r²SCAN + one-dimensional multiphonon theory with HSE06 coupling run on 4H-SiC (P63mc), Mg–Si complex (Mg_Si–Si_C), hexagonal (h) Si site and quasicubic (k) C site, spin moment 2 μB (q = +2) and 1 μB (q = +1), metastable at q = +2 (remark: it has rearranged away from the named sites; one charge is never the lowest (negative U); depends on where the coupling is taken; such values missed their lab check badly, and real capture can be far faster) finished: direct multiphonon-emission cross section for valence-band hole capture at room temperature, q = +1 = 1.9e-17 cm²